[r²SCAN+SOC] monoclinic C14H18Br2N2O2 (P2_1/c, No. 14): spin-splitting energy ΔE (VB) = 0.00 meV, spin-splitting parameter α of the valence band = 0.00 eV Å, spin splitting ΔCB = 0.00 meV, spin-splitting coefficient αCB = 0.00 eV Å
[r²SCAN+SOC] triclinic C8H20Ga2O2 (P-1, No. 2): spin-splitting energy ΔE (VB) = 0.00 meV, spin-splitting parameter α of the valence band = 0.00 eV Å, spin splitting ΔCB = 0.00 meV, spin-splitting coefficient αCB = 0.00 eV Å
[r²SCAN+SOC] rhombohedral LaSSeTl (R3m, No. 160): spin-splitting energy ΔE (VB) = 0.00 meV, spin splitting ΔCB = 240 meV
[r²SCAN+SOC] triclinic C8H16Cl3N4S2Sb (P-1, No. 2): spin-splitting energy ΔE (VB) = 0.00 meV, spin-splitting parameter α of the valence band = 0.00 eV Å, spin splitting ΔCB = 0.00 meV, spin-splitting coefficient αCB = 0.00 eV Å
[r²SCAN+SOC] Pb4O(BO3)(PO4) (P21/c): spin-splitting energy ΔE (VB) = 0.00 meV, spin-splitting parameter α of the valence band = 0.00 eV Å, spin splitting ΔCB = 0.00 meV, spin-splitting coefficient αCB = 0.00 eV Å
[r²SCAN+SOC] BaSn2GeBr8 (P2/m): spin-splitting energy ΔE (VB) = 0.00 meV, spin-splitting parameter α of the valence band = 0.00 eV Å, spin splitting ΔCB = 0.00 meV, spin-splitting coefficient αCB = 0.00 eV Å
[r²SCAN+SOC] triclinic N5Na3Si3 (P-1, No. 2): spin-splitting energy ΔE (VB) = 0.00 meV, spin-splitting parameter α of the valence band = 0.00 eV Å, spin splitting ΔCB = 0.00 meV, spin-splitting coefficient αCB = 0.00 eV Å
[r²SCAN+SOC] trigonal Ag2CeCl9Rb3 (P-3m1, No. 164): spin-splitting energy ΔE (VB) = 0.00 meV, spin-splitting parameter α of the valence band = 0.00 eV Å, spin splitting ΔCB = 0.00 meV, spin-splitting coefficient αCB = 0.00 eV Å
[r²SCAN+SOC] tetragonal AtBiCaO2 (I4mm, No. 107): spin-splitting energy ΔE (VB) = 0.00 meV, spin splitting ΔCB = 250 meV, spin-splitting coefficient αCB = 2.1 eV Å
[r²SCAN+SOC] monoclinic Br4LiSc (P2/m, No. 10): spin-splitting energy ΔE (VB) = 0.00 meV, spin-splitting parameter α of the valence band = 0.00 eV Å, spin splitting ΔCB = 0.00 meV, spin-splitting coefficient αCB = 0.00 eV Å
[r²SCAN+SOC] monoclinic BaGeLi2Se3Te (Cm, No. 8): spin-splitting energy ΔE (VB) = 12 meV, spin-splitting parameter α of the valence band = 0.22 eV Å, spin splitting ΔCB = 0.00 meV, spin-splitting coefficient αCB = 0.13 eV Å
[r²SCAN+SOC] orthorhombic LaLiN4Zr2 (Cmcm, No. 63): spin-splitting energy ΔE (VB) = 0.00 meV, spin-splitting parameter α of the valence band = 0.00 eV Å, spin splitting ΔCB = 0.00 meV, spin-splitting coefficient αCB = 0.00 eV Å
[r²SCAN+SOC] triclinic C25H34O3 (P1, No. 1): spin-splitting energy ΔE (VB) = 0.00 meV, spin splitting ΔCB = 0.00 meV
[r²SCAN+SOC] tetragonal HfO8Zr3 (I-42m, No. 121): spin-splitting energy ΔE (VB) = 8 meV, spin splitting ΔCB = 0.00 meV
[r²SCAN+SOC] monoclinic C34H22S4 (C2/m, No. 12): spin-splitting energy ΔE (VB) = 0.00 meV, spin-splitting parameter α of the valence band = 0.00 eV Å, spin splitting ΔCB = 0.00 meV, spin-splitting coefficient αCB = 0.00 eV Å
[r²SCAN+SOC] CsBrO3 (R3m): spin-splitting energy ΔE (VB) = 4 meV, spin-splitting parameter α of the valence band = 0.08 eV Å, spin splitting ΔCB = 7 meV, spin-splitting coefficient αCB = 0.16 eV Å